Calculated properties

1. GaPt2SnSr (P2_1/m, no. 11): r2SCAN absorption cross section per unit volume of a small sphere in water from 400 to 700 nm 26 μm²/μm³, absorption cross section per unit volume of a small sphere in water from 700 to 1350 nm 5.2 μm²/μm³
2. AuMg6Sn2 (Immm, no. 71): r2SCAN absorption cross section per unit volume of a small sphere in water from 400 to 700 nm 12 μm²/μm³, absorption cross section per unit volume of a small sphere in water from 700 to 1350 nm 10 μm²/μm³
3. Au2Sb (C2/m, no. 12): r2SCAN absorption cross section per unit volume of a small sphere in water from 400 to 700 nm 13 μm²/μm³, absorption cross section per unit volume of a small sphere in water from 700 to 1350 nm 3.3 μm²/μm³
4. Pt7Si2Ti (I4/mmm, no. 139): r2SCAN absorption cross section per unit volume of a small sphere in water from 400 to 700 nm 10 μm²/μm³, absorption cross section per unit volume of a small sphere in water from 700 to 1350 nm 3.4 μm²/μm³
5. PtAu3 (R-3m): r2SCAN absorption cross section per unit volume of a small sphere in water from 400 to 700 nm 22 μm²/μm³, absorption cross section per unit volume of a small sphere in water from 700 to 1350 nm 3.9 μm²/μm³
6. Ca3Ni2Si4 (C2/m, no. 12): r2SCAN absorption cross section per unit volume of a small sphere in water from 400 to 700 nm 21 μm²/μm³, absorption cross section per unit volume of a small sphere in water from 700 to 1350 nm 5.7 μm²/μm³
7. CaBi3 (P-1): r2SCAN+rVV10 absorption cross section per unit volume of a small sphere in water from 400 to 700 nm 13 μm²/μm³, absorption cross section per unit volume of a small sphere in water from 700 to 1350 nm 3.8 μm²/μm³
8. LuCoGa5 (P4/mmm): r2SCAN absorption cross section per unit volume of a small sphere in water from 400 to 700 nm 9.1 μm²/μm³, absorption cross section per unit volume of a small sphere in water from 700 to 1350 nm 5.2 μm²/μm³
9. Ba3YMg4 (P4/mmm): r2SCAN absorption cross section per unit volume of a small sphere in water from 400 to 700 nm 27 μm²/μm³, absorption cross section per unit volume of a small sphere in water from 700 to 1350 nm 9.6 μm²/μm³
10. GaPt2Ti3 (P4/mmm, no. 123): r2SCAN absorption cross section per unit volume of a small sphere in water from 400 to 700 nm 13 μm²/μm³, absorption cross section per unit volume of a small sphere in water from 700 to 1350 nm 4.1 μm²/μm³
11. Ag5Pt3 (C2/m, no. 12): r2SCAN absorption cross section per unit volume of a small sphere in water from 400 to 700 nm 20 μm²/μm³, absorption cross section per unit volume of a small sphere in water from 700 to 1350 nm 3.6 μm²/μm³
12. HfZr2Se4 (C2/m): r2SCAN absorption cross section per unit volume of a small sphere in water from 400 to 700 nm 16 μm²/μm³, absorption cross section per unit volume of a small sphere in water from 700 to 1350 nm 8.3 μm²/μm³
13. CrRh4 (I4/mmm, no. 139): r2SCAN absorption cross section per unit volume of a small sphere in water from 400 to 700 nm 7.8 μm²/μm³, absorption cross section per unit volume of a small sphere in water from 700 to 1350 nm 1.8 μm²/μm³
14. Ag2Ga6Sr (Immm, no. 71): r2SCAN absorption cross section per unit volume of a small sphere in water from 400 to 700 nm 11 μm²/μm³, absorption cross section per unit volume of a small sphere in water from 700 to 1350 nm 5.1 μm²/μm³
15. LaPt4CuGa2 (R-3m): r2SCAN absorption cross section per unit volume of a small sphere in water from 400 to 700 nm 19 μm²/μm³, absorption cross section per unit volume of a small sphere in water from 700 to 1350 nm 3.9 μm²/μm³
16. Rb3PtP2 (C2/c): r2SCAN+rVV10 absorption cross section per unit volume of a small sphere in water from 400 to 700 nm 9.1 μm²/μm³, absorption cross section per unit volume of a small sphere in water from 700 to 1350 nm 4.6 μm²/μm³